{"compound": "gas-phase reaction SiH(CH₃)₃ + PH₃ → CH₃Si(CH₃)₂PH₂ + H₂", "method": "ωB97X-D3(BJ)", "new Si–P bond length in the first product [Å]": 2.25, "Mayer bond order of the new Si-P bond in the first product": 1.04, "Si Hirshfeld charge (first product) [e]": 0.33, "newly formed H–H bond length in the second product [Å]": 0.76, "H–H Mayer bond order (newly formed bond, second product)": 1.00}
{"compound": "intermediate in the aqueous oxidation of the Si-P bond of SiH2(OH)-PH2 (a cluster model of phosphorus-doped silicon) by ClO⁻", "system": "3 further explicit waters, etchant at 1 mol/L, multistep oxidation; at this point: adduct", "method": "B3LYP-D4/C-PCM", "distance between the central Si and the leaving P [Å]": 2.292}